[B3LYP-D4/C-PCM] fourth transition state in the aqueous oxidation of the Ge-Si bond of GeH2F-SiH3 (a cluster model of SiGe) by HO2⁻, 3 further explicit waters, etchant at 1 mol/L, multistep oxidation; at this point: Ge-O forms and O-O breaks: length of the Ge–Si bond to the leaving group = 3.172 Å, magnitude of the imaginary wavenumber = 63 cm^-1, Ge···O distance for the bond being formed = 2.930 Å, angle between the incoming and leaving groups at the reaction center = 32 degrees
[ωB97M-V/SMD//B3LYP-D4 with no outer waters] [MoO(H3SiO4)(OH)2(H2O)2](aq), distorted octahedral, doublet, ligand bound by 1 O, protonated at O ×3; ligand, in any protonation state: silicate: ε_HOMO = -8.723 eV, lowest unoccupied MO energy (orbital may be spatially diffuse) = 0.153 eV, continuum solvation energy = -185.3 kJ/mol, electric dipole moment = 13.60 D
[DFT-r2SCAN] tantalum carbide (Fm-3m, No. 225), unsupported 0.89-nm-thick nanosheet with (100) faces, made, number of atomic layers: 4, T: 300 K, transport axis: [001] (remark: not checked against measurements): ballistic Landauer conductance per unit width at μ − EF = -0.2 eV = 9.69 G₀/nm, ballistic Landauer conductance per unit width at μ − EF = -0.1 eV = 9.96 G₀/nm, ballistic Landauer conductance per unit width at μ − EF = +0.1 eV = 10.5 G₀/nm, ballistic Landauer conductance per unit width at μ − EF = +0.2 eV = 10.8 G₀/nm
[PBEsol on HSE06 geometries] α-quartz silica (P3_221, No. 154), Hf–Zr defect pair (Hf_{Si}–Zr_{Si}), charge -1, spin 1/2, about C1 symmetry, nucleus: Zr with 4 O at 1.97 to 2.00 Å, part of the defect and with the most spin (remark: hardly checked against measurements for such a metal; a lower, rearranged state exists; much of the isotropic part may be the PAW potential's error; the isotropic part is numerically unsure by about 3 MHz; the orbital term is left out, and may be large; the isotropic part lacks core polarization): isotropic component of the ⁹¹Zr hyperfine tensor = -232 MHz
[HSE06 ΔSCF on r2SCAN+rVV10 geometries] hydroxylated anatase TiO2(001), with 4.7 terminal OH per nm², surface Ti atom (bonded to 5 O, and to N of the adsorbate; 1.5 Å below the adsorbate-free surface's top heavy atom) beside intact adsorbed imidazole, coverage 0.78 per nm² (remark: the real surface's full reconstruction is left out; its calibration, in a metal, may not carry over; less sure for a transition metal in a compound): Ti 2p3/2 core ionization energy (relative to the vacuum level of the surface with no adsorbate, calibrated using one experimental peak) = 463.77 eV
[harmonic transition-state theory on rev-vdW-DF2] *N2O → *NO + *N on PF3*-precovered Ir(111), 2.9 PF3* nm⁻², simulation cell of 1.03 nm² in the surface plane (remark: this method missed its lab check on clean surfaces' barriers; the barrier may be too high, as the path starts above the reactants' lowest state; the saddle has no imaginary mode on a rigid slab; an earlier saddle may be higher): log10 k_fwd (s⁻¹) at 200 °C = 8.0, log10 k_fwd (s⁻¹) at 300 °C = 8.9, log10 k_fwd (s⁻¹) at 400 °C = 9.5, log10 of the backward rate constant in site⁻¹ s⁻¹ at 300 °C and unit coverages = -1.2, log10 of the reactive sticking coefficient at 300 °C, neglecting site blocking by the layer = -2.0
[r2SCAN+rVV10] Si0.5Ge0.5(100) with OH bonded to each dimer's Si and H bonded to its Ge, alternating from side to side along the dimer row, band of the Si-O stretch of OH bonded to Si (mixed with the bend of OH bonded to Si; motion of the slab's own bonds; one mode per cell) at the reacting site after the step O-H* + Hf(NMe2)4 → O-Hf(NMe2)3* + HNMe2, lateral cell size 1.2 nm² (remark: not checked against measurements; one random arrangement of the alloy; the product may have lower forms): IR intensity per cell with the field normal to the surface = 39 km/mol
[r2SCAN+rVV10] one He atom on free-standing graphene with a trivacancy, at the transition state for passing through (remark: the spin state depends on the k-mesh): total spin magnetic moment = 0.00 Bohr magnetons, max. antiparallel local moment (PAW sphere, absolute value) = 0.13 Bohr magnetons, largest per-atom magnetic moment, absolute size within its PAW sphere = 0.62 Bohr magnetons
[r2SCAN-D4/SMD//B3LYP-D4] cleavage by H3PO4 in water of the Si-O bond linking Si(OH)3 and OSi(CH3)3 in a cluster model of a silylated oxide or low-k film, 1 M etchant, 3 more waters treated explicitly, associative channel (remark: this method missed its lab check): effective activation Gibbs energy at 25 °C (maximum rise above the lowest preceding minimum, reactants included) = 69.4 kJ/mol, log10(k_Eyring/s⁻¹) per bond at 25 °C with 1 mol/L etchant = 0.6
[ωB97X-D3(BJ)] protonolysis reaction B(CH3)3(g) + HI(g) → BI(CH3)2(g) + CH4(g): ΔS_rxn at 298 K and 1 bar = 0.8 J/(mol K), zero-point energy correction to the reaction enthalpy = 9.8 kJ/mol
[RPBE//rev-vdW-DF2] CHCHNH2 adsorbed on Al-terminated NiAl(100) (remark: the same calculation in rev-vdW-DF2 missed its lab check): formation energy relative to CH4(g), NH3(g) and H2(g) = 1.57 eV
[PBE0-D3(BJ)//ωB97X-D3(BJ)] product complex for the gas-phase abstraction reaction Ga(C2H5)3 + O → Ga(CH3CH)(C2H5)2 + OH, S = 1 (remark: not checked against measurements): ΔH(298 K) relative to separated reactants = -224.2 kJ/mol
[ωB97M-V//r2SCAN+rVV10] β-ZrF4(100), reaction Zr(OH)4* → Zr vacancy + Zr(OH)4(g) at a top Zr atom (originally bonded to 6 F), 1.54 nm² cell (remark: not checked against measurements): etch product desorption energy = 4.36 eV
[r2SCAN+rVV10] β-Si3N4(0001) with 6.0 F and 6.0 NH per nm², etch step (*N)2(*NH)SiF + HF(g) → (*N)(*NH)SiF2 + *NH (HF breaking the Si-N back bond (to *N)), 1.50 nm² cell (remark: the product has a lower form; charges from the smooth valence density): net Bader charge on the atoms originating from the gas, with the products adsorbed = -0.38 e
[LC-ωPBE-D3(BJ)/SMD//B3LYP-D4] SiF3(NHCH3) + H3PO4 → CH3(NH2) + SiF3(OP(O)(OH)2) in aqueous solution, pure water as a continuum only, non-dissociated solutes at 1 mol/L (remark: checked against only a few measurements): Gibbs free energy of reaction at 25 °C = -10.9 kJ/mol
[r2SCAN+rVV10] H-terminated Si(100)-(2×1) (one H per dimer atom), band of the C-C stretch of CH3 bonded to C (mixed with the symmetric N-C stretch of CH2 bonded to C and N; the 2nd highest in wavenumber of 3 such; one mode per cell) at the reacting site after the step Si-H* + Hf(NEt2)4 → Si-Hf(NEt2)3* + HNEt2, lateral cell size 1.2 nm² (remark: not checked against measurements; the product may have lower forms): IR intensity per cell with the field normal to the surface = 0.0 km/mol
[ωB97X-D3(BJ)] oxidative addition Ru(C6H6)(g) + PH3(g) → RuH(C6H6)(PH2)(g): Hirshfeld (stockholder) charge of ruthenium in the product = 0.17 e
[PBEsol on rescaled r2SCAN geometries] tantalum nitride (P-62m, No. 189), Br at an interstitial site, kick-out configuration with Br on the N site, in equilibrium with 1 bar HBr and 1 bar H2, provided no compound precipitates (remark: not checked against measurements; the small cell strains the interstitial, raising its energy): log10 of the bromine solubility (atoms per host atom) at 100 °C = -130.0, log10 of the bromine solubility (atoms per host atom) at 400 °C = -74.7, log10 of the bromine solubility (atoms per host atom) at 800 °C = -48.9
[DFT-r2SCAN] substitutional N on the O site in amorphous In-Ga-O (In:Ga = 1:5), charge +1, as N bonded to an O, with O bonded to Ga at 1.95 Å, and N bonded to Ga at 1.92 Å, Ga at 1.93 Å, In at 2.36 Å (remark: a learned potential made the glass): bond length d(O-N) = 1.504 Å, highest harmonic frequency from a partial Hessian of the defect atoms only = 757 cm^-1, net charge on that O (Bader partitioning) = -0.81 e, net charge on that N (Bader partitioning) = -0.91 e
[ωB97M-V//ωB97X-D3(BJ)] intermediate of the gas-phase reaction Hf(CH3O)(MeCp)2(CH3) + HOSiH2OSiH2OH → Hf(OSiH2OSiH2OH)(CH3O)(MeCp)2 + CH4, singlet, whose only reacting bonds are the old H-O and the new H-C, off the path; path: direct proton transfer from the second OH; second reactant: a molecular model of a pair of neighbouring silanols; surface modeled: silica (remark: not checked against measurements): ΔH(298 K) relative to separated reactants = -222.0 kJ/mol
[DFT-r2SCAN] zinc-blende gallium arsenide, Se–vacancy defect pair (Se_{As}–v_{Ga}), ground-state structure at each charge state q: relaxation volume in charge state -1 with the Fermi level at the valence band maximum = -12.4 Å3, ΔV_rel (q = -1, EF = EC) = -30.1 Å3, (dE_f/dε_∥)_min over orientations, (001) biaxial strain, tension positive, q = -1, EF = E_VBM = 41 meV/%, upper bound over defect orientations of the formation energy change per unit tensile biaxial strain in the (001) plane, charge -1, Fermi level at VBM = 76 meV/%, strain derivative of the defect formation energy for uniaxial stress along [110] (tensile strain positive), charge state -1, EF at the VBM, minimum over defect orientations = 11 meV/%, maximum strain derivative of the defect formation energy over orientations, uniaxial tension along [110], charge state -1, Fermi level at the VBM = 62 meV/%
[ωB97M-V/SMD//B3LYP-D4] first transition state in the aqueous cleavage of the Si-O bond of SiF3-OZr(OH)3 (a cluster model of a silicate of Zr) by F⁻, 3 further explicit waters, etchant at 1 mol/L, associative path; at this point: Si-F forms: Wiberg bond index of the Si–O bond to the leaving group = 0.90, IAO atomic charge at the Si centre = 2.04 e, leaving O atom charge (IAO) = -0.99 e, bond order (Wiberg) of the nascent Si–F bond = 0.17
[transition-state theory on HSE06-D3(BJ)//r2SCAN+rVV10] hydroxylated α-Al2O3(0001) surface (15.3 bridging OH nm⁻²), reaction O-H* + CoCp(CO)2 → O-Co(CO)2* + CpH (first ligand exchange), 1.37 nm² slab cell (remark: r2SCAN+rVV10 missed its lab check on barriers): log₁₀ of the first-order rate constant for reaction from the adsorbed state, in s⁻¹, at 100 °C = -24.5, log₁₀ of the first-order rate constant for reaction from the adsorbed state, in s⁻¹, at 200 °C = -16.7, log₁₀ of the first-order rate constant for reaction from the adsorbed state, in s⁻¹, at 300 °C = -11.5, log₁₀ of the first-order rate constant for reaction from the adsorbed state, in s⁻¹, at 400 °C = -7.9
[rev-vdW-DF2] antiparallel CdCl2/ZrSe2 heterobilayer (CdCl2 on top) sliding from AbC AcB to AbC BaC stacking, registry given bottom first, anions in caps, strained to a shared lattice constant a (remark: not checked against measurements; sensitive to the choice of valence shells): interlayer binding energy density in AbC AcB stacking = 14.72 meV/Å², energy barrier to interlayer sliding away from AbC AcB stacking = 17.50 meV per unit cell, sliding energy barrier per unit area, starting from AbC AcB stacking = 1.407 meV/Å², energy barrier to interlayer sliding away from AbC BaC stacking = 8.12 meV per unit cell, peak sliding shear stress from the AbC AcB stacking configuration = 295 MPa